Simulation summary

Calculations on Nb2Fe3Co (space group R-3m) with MS-B86bl yield a density of electronic states g(E) within roughly 0.4 eV on either side of the Fermi level of 1.143 states/eV per atom, a spin polarization ratio near the Fermi energy of -3.49 % and a maximum atom-resolved spin moment of 1.812 Bohr magnetons.

With DFT-LDA, we obtain for Cl substituting for N (site 2 of 3) in Ti8N4O (space group P-4m2) (1 in 8) a density of electronic states g(E) within roughly 0.4 eV on either side of the Fermi level of 0.650 states/eV per atom.

Calculations on La4 Si4 Ti3 Zr1 (space group I-42m, tetragonal) with TPSS yield a density of electronic states g(E) within roughly 0.4 eV on either side of the Fermi level of 1.224 states/eV per atom.

With DFT-LDA, we obtain for Al2AsSb (space group R-3m) a density of electronic states g(E) within roughly 0.4 eV on either side of the Fermi level of 0.368 states/eV per atom.